[r2SCAN+rVV10] Si(100)-2×1:H, with a single H on every dimer atom, reaction Si-H* + Ru(dmpd)2 → Si-Ru(dmpd)* + Hdmpd (with further changes of bonds; Ru(dmpd)2 = bis(2,4-dimethylpentadienyl)ruthenium), lateral cell area: 1.18 nm² (remark: not checked against measurements; other bonds change too): reaction energy including product desorption, relative to the separated reactants = -0.08 eV, product desorption energy = 0.48 eV
[r2SCAN-D4//ωB97X-D3(BJ)] dissociation of an isolated ZnCl2(AsH3) molecule into ZnCl(AsH3) and Cl⁻ upon capture of a free electron (remark: not checked against measurements): thermochemical reaction threshold ΔE(0 K) = 0.89 eV
[r²SCAN] InGaZnO4 in the amorphous state, In atom (bonded to 5 O; to 6 O without the defect; 2.87 Å from the defect) at interstitial H (charge -1; as H on metal; nearest metals Zn at 1.7 Å, In at 1.9 Å, Zn at 2.7 Å, In at 2.9 Å and Ga at 3.3 Å) (remark: such values missed their lab check, which had only other elements; a learned potential made the glass; usually not the lowest form at this charge; includes a lasting rearrangement of the glass): quadrupole coupling constant C_Q of ¹¹⁵In = 125 MHz, quadrupolar asymmetry parameter ηQ = 0.81
[transition-state theory on HSE06-D3(BJ)//r2SCAN+rVV10] amorphous TiO2 surface bearing 4.1 OH groups per nm², reaction O-H* + Ru(tmm)(CO)3 → O-Ru(CO)3(tmm·H)* (Ru(tmm)(CO)3 = tricarbonyl(trimethylenemethane)ruthenium) at a full inhibitor layer of ethanol (bound by EtOH + OH* → C2H5O* + H2O; 4.1 per nm²), less one molecule per cell,, 10 Pa gas pressure, 1.46 nm² cell (remark: not checked against measurements; one patch of a glass that a learned potential made; the product can fall back, so it assumes a further step that takes 1 s; with estimated vibrations): common logarithm of the net per-site reaction rate in s⁻¹ at 150 °C, competition from other reactions ignored = -11.1, common logarithm of the net per-site reaction rate in s⁻¹ at 250 °C, competition from other reactions ignored = -11.1, common logarithm of the net per-site reaction rate in s⁻¹ at 350 °C, competition from other reactions ignored = -11.6
[LC-ωPBE-D3(BJ)/SMD//B3LYP-D4] acidic Si–C hydrolysis (cluster: Si(OSiH3)2(OH)-CH3, model for: low-k SiCOH, etchant: aq. H3O⁺), 3 additional explicit water molecules, 1 M etchant, dissociative pathway (remark: this method missed its lab check; no saddle was found, so a constrained structure stands in for it; in ωB97M-V/SMD it lies below a neighboring minimum, so is no barrier from that side; probably too high, as the hydronium must stay beside the bond): Gibbs energy of the third transition state relative to the separated reactants (Si-O forms, Si-C breaks and H transfer, 25 °C) = 189.7 kJ/mol
[scalar-relativistic r2SCAN] isolated neutral Ni–Rb diatomic system, state: lowest found, energy reference: free atoms (remark: not checked against measurements): interaction energy at a separation of 0.6 Å = 932.5 eV, interaction energy at a separation of 0.7 Å = 537.0 eV, interaction energy at a separation of 0.8 Å = 300.7 eV, interaction energy at a separation of 0.9 Å = 174.5 eV, interaction energy at a separation of 1 Å = 104.9 eV, interaction energy at a separation of 1.1 Å = 64.52 eV
[r2SCAN on r2SCAN+rVV10 geometries] hydrogenated amorphous silicon nitride (a-SiN:H, 20 at.% H, Si44N62H26 supercell), reaction Si-H + HBr → Si-Br + H2 of one molecule with one Si-H bond, single representative site, d(Si–H) = 1.47 Å, attacked Si coordination: 1 H + 3 N, leaving H coordination: 1 Si (remark: barely checked against measurements; the glass is a bond-switching model; probably about 0.2 eV too low, to judge by coupled cluster on molecules; the highest of 2 saddles): TS energy (relative to the isolated molecule and bare glass) = 1.76 eV, activation energy relative to the molecule's lowest-energy state next to the bond = 0.82 eV
[PBEsol ΔSCF on r2SCAN+rVV10 geometries] Mo(110), with half a layer of O in threefold hollows (2×1), surface Mo atom (bonded to H, O and 10 Mo; 1.1 Å below the adsorbate-free surface's top heavy atom) beside the adsorbed product of the step H2O → OH* + H* (H2O dissociates at a bond to H), coverage 0.89 per nm² (remark: the product may have lower forms): Mo 3d5/2 core-level binding energy relative to EF (calibrated against one experimental peak) = 228.06 eV, Mo 3d5/2 binding energy shift relative to the substrate peak = 0.17 eV
[HSE06 on r2SCAN+rVV10 geometries] 4H phase of SrCeO3, unstressed P31c structure (remark: not checked against measurements; the 4H hexagonal cell is probably only metastable; the 4H hexagonal cell's phonons weren't tested): calculated VBM–CBM gap = 4.01 eV
[r2SCAN+rVV10] borosilicate glass with four B to 15 Si (modelled as Si30B8O72), one H2 molecule, at one cell's lowest site, centred 2.95 Å from the nearest atom of the undisturbed glass, closest contact H to O 2.78 Å, at rest (remark: the glass is a bond-switching model): highest harmonic frequency of the guest (host atoms fixed) = 4350 cm-1, 2nd largest harmonic wavenumber of the guest species with the host immobilized = 290 cm-1, ω_harm of the guest (3rd highest mode, fixed host) = 200 cm-1, 4th largest harmonic wavenumber of the guest species with the host immobilized = 180 cm-1, 5th largest harmonic wavenumber of the guest species with the host immobilized = 130 cm-1
[HSE06 on r2SCAN geometries] hexagonal InN in P6_3mc, No. 186, B_In at the inversion domain boundary with the IDB* structure on the (10-10) plane, q = 0 (remark: not checked against measurements): ΔE_seg (site adjacent to the fault plane, nearest position, negative = segregation favored) = -0.175 eV
[PBE0-D3(BJ)//ωB97X-D3(BJ)] gas-phase dissociative electron attachment e⁻ + BMe2(OSiMe3) → BMe2 + OSiMe3⁻ (remark: not checked against measurements): thermochemical reaction threshold ΔE(0 K) = 3.47 eV
[rev-vdW-DF2] Ru(C2H5)Cp(CO)2 adsorbed on Ru(0001) precovered with 3.1 C2H5 per nm², simulation cell of 1.59 nm² in the surface plane: minimum Ru(ads)-Ru(surf) bond distance = 2.82 Å, shortest C–Ru bond length between adsorbate and surface = 2.08 Å, shortest O–Ru bond length between adsorbate and surface = 2.14 Å, longest ruthenium-carbon bond length in the adsorbate = 2.38 Å, maximum C-C bond length within the adsorbate = 1.52 Å, longest carbon-oxygen bond length in the adsorbate = 1.27 Å
[rev-vdW-DF2] hexagonal graphite (C): highest phonon wavenumber, LO-TO splitting not included = 1600 cm-1, zero-point vibrational energy (ZPVE) = 0.170 eV per atom, lattice vibrational entropy at T = 298 K per mol of formula units = 5.8 J/(mol K)
[ωB97M-V//r2SCAN+rVV10] methylated amorphous SiO2 with 2.8 × 10¹⁴ Si-CH3/cm² and 1.4 × 10¹⁴ OH/cm² (SiOCH model), reaction CF3COOH → O2CCF3* + H* (opening one of the surface's Si-O bonds), lateral cell area: 1.45 nm² (remark: r2SCAN+rVV10 missed its lab check on barriers; one patch of a glass that a learned potential made; the slab may have a lower form): ΔE‡ (from the adsorbed state) = 1.59 eV, ΔE‡ relative to the separated reactants = 0.80 eV
[r2SCAN on r2SCAN+rVV10 geometries] pristine (-111) facet of m-ZrO2, intact adsorbed iPrOH, at a coverage of 0.75/nm²: E_vac(with adsorbate) − E_vac(without adsorbate) = -0.49 eV
[rev-vdW-DF2] CH2CCHCCH adsorbed on Al/Ni-terminated NiAl(110) (remark: this method missed its lab check on binding energies): adsorption Gibbs free energy ΔG_ads(T, p) at T = 200 °C and p = 10 Pa, harmonic approximation = -1.42 eV, adsorption Gibbs free energy ΔG_ads(T, p) at T = 300 °C and p = 10 Pa, harmonic approximation = -1.10 eV, adsorption Gibbs free energy ΔG_ads(T, p) at T = 400 °C and p = 10 Pa, harmonic approximation = -0.78 eV
[r2SCAN ΔSCF] amorphous 1:1:4 indium-gallium-zinc oxide, O atom (neighbours Zn at 1.91 Å (which has 4 O), Zn at 1.99 Å (4 O), Zn at 2.06 Å (4 O), In at 2.17 Å (6 O)), defect-free, melt-quenched sample 2 (remark: not checked against measurements; a learned potential made the glass): XPS chemical shift ΔEb of the O 1s level relative to its mean in the defect-free film = 0.25 eV
[ωB97M-V//r2SCAN+rVV10] non-crystalline Si3N4 with 4.3 surface NH2 and 4.3 surface NH per square nanometer, reaction N-H* + HfCl4 → N-HfCl3* + HCl at a full inhibitor layer of CF3COOH (bound by CF3COOH + NH2* → C2O2F3* + NH3; 3.4 per nm²), less one molecule per cell,, lateral cell area: 1.16 nm² (remark: not checked against measurements; its edge-sharing tetrahedra may be unusually reactive; one patch of a glass that a learned potential made; the slab has a lower form): ΔE‡ relative to the separated reactants = -0.16 eV, ΔE‡ (from the adsorbed state) = 1.01 eV, shift of the transition-state energy by the inhibitor, inhibited less uninhibited surface, each at its best site = 1.16 eV, reaction energy before product desorption, relative to the separated reactants = -0.52 eV, reaction energy including product desorption, relative to the separated reactants = -0.13 eV
[r2SCAN+rVV10 with PBEsol's Born charges and ε∞] rutile (100) TiO2/HfO2 SL, 5 and 1 cation planes in turn, stress-free, space group P2, the ideal rutile cell's axes, single domain at 0 K and fixed strain (remark: this method missed its lab check; the rutile cell can't hold a distortion that may lower it; functionals disagree on whether it's polar; the cell is polar, so this may be a frozen ferroelectric's response; undoped rutile TiO2 comes out much too soft): lowest principal static dielectric constant = 101, principal static dielectric constant ε2 (ε1 ≤ ε2 ≤ ε3) = 143, ε_static (largest eigenvalue) = 465
[r2SCAN+rVV10 with HSE06 band edges] alpha-GeTe in R3m, interstitial Ag, in the growth that favours it most, with chemical potentials relative to the elements of -0.08 eV for Ag (remark: a lower state may be missing; not checked against measurements): charge-state +1 formation energy (EF at the VB maximum) = 1.20 eV, charge-state -1 formation energy (EF at the VB maximum) = 2.25 eV, defect formation energy E^f for a mid-gap Fermi level = 1.56 eV
[a collision-limit estimate on CCSD(T)//PBE0-D3(BJ)] gas-phase reaction TaCl3(NMe2)2 → TaCl2(NMe2)2 + Cl (remark: not checked against measurements): log10 of the upper-bound first-order rate constant (s⁻¹) in the high-pressure limit at 200 °C = -24.3, log10 of the upper-bound first-order rate constant (s⁻¹) in the high-pressure limit at 300 °C = -17.2, log10 of the upper-bound first-order rate constant (s⁻¹) in the high-pressure limit at 400 °C = -12.2
[RPBE ΔSCF on r2SCAN+rVV10 geometries] gaseous triethylamine (NEt3), C atom (bonded to 2 H, N and C; one of 3 alike), gas phase, single molecule: binding energy Eb of the carbon 1s level with respect to the vacuum level on a scale anchored to one measured peak = 290.98 eV, C 1s chemical shift referenced to the carbon atom bonded to 4 H in the free CH4 molecule = 0.14 eV
[r²SCAN] AlN in P63mc, Sb on Al's site at the inversion domain boundary of the type IDB* on (10-10), charge 0 (remark: not checked against measurements): ΔE_seg (site adjacent to the fault plane, nearest position, negative = segregation favored) = -0.076 eV
[rev-vdW-DF2//r2SCAN+rVV10] bare C54-phase TiSi2(001), reaction Mo(CO)6 → Mo(CO)5* + CO* (with further changes of bonds), lateral cell area: 1.57 nm² (remark: r2SCAN+rVV10 missed its lab check on barriers; other bonds change too; the slab has a lower form): ΔE‡ relative to the separated reactants = -2.47 eV
[RPBE on r2SCAN+rVV10 geometries] a shorted capacitor of polar (Pca21) Hf0.5Zr0.5O2 (001) between Mo(110) electrodes, 8 cation planes thick, ordered alloy, bcc Mo strained to fit the film, abrupt single-domain model, polarization counted from cubic fluorite, with 1/6 O removed for each outermost cation at its top interface (remark: not checked against measurements): average electron barrier of the two contacts, poled up minus poled down = 0.02 eV, ΔE (Pup state minus P_down state) = -0.01 J m-2
[HSE] F adatom on free-standing phosphorene (remark: such values missed their lab check): trap level Et − Ev (+/0) = 0.51 eV, trap depth Ec − Et (+/0) = 1.09 eV, vacuum-referenced (+1/0) charge transition level = -4.95 eV, trap level Et − Ev (0/−) = 1.24 eV, trap depth Ec − Et (0/−) = 0.35 eV, vacuum-referenced (0/-1) charge transition level = -4.22 eV
[r2SCAN+rVV10] TiN (100), bare, reaction Mo(cht)(CO)3 → C10H7MoO3* + H* (by C-H scission, on the surface's metal atoms; Mo(cht)(CO)3 = tricarbonyl(cycloheptatriene)molybdenum) at a full inhibitor layer of acetic acid (bound by AcOH → C2H3O2* + ½ H2; 5.6 per nm²), less one molecule per cell,, lateral cell area: 1.78 nm² (remark: not checked against measurements): ΔE‡ relative to the separated reactants = 1.17 eV, ΔE‡ (from the adsorbed state) = 2.32 eV, shift of the transition-state energy by the inhibitor, inhibited less uninhibited surface, each at its best site = 1.88 eV, reaction energy before product desorption, relative to the separated reactants = 1.10 eV
[LDA] Ce-doped rutile TiO2 (4 Ce replacing Ti in 8 formula units), single quasi-random cell, stress σ = 0, SG P1, a ≤ b (ideal rutile axes) (remark: not checked against measurements; the rutile cell is partly reconstructed; the cell is polar, so this may be a frozen ferroelectric's response; undoped rutile TiO2 comes out much too soft; includes local shifts around the defects): P_ion (formal charges) = 23.1 μC/cm2
[rev-vdW-DF2] RhCl2 adsorbed on Al/Rh-terminated RhAl(110): shortest Rh–Al bond length between adsorbate and surface = 2.36 Å, minimum Rh(ads)-Rh(surf) bond distance = 2.81 Å, shortest Cl–Rh bond length between adsorbate and surface = 2.48 Å, longest rhodium-chlorine bond length in the adsorbate = 2.33 Å
[ωB97M(2)//PBE0-D3(BJ)] gas-phase reaction InH2(OH) → InH + H2O (remark: not checked against measurements): enthalpy of activation at 298 K (one step) = 193.9 kJ mol⁻¹
[PBE0-D3(BJ)//ωB97X-D3(BJ)] the gas-phase dissociation IrOCl → IrO + Cl (remark: not checked against measurements; a ground state's spin is unsure): bond dissociation energy at 0 K = 3.99 eV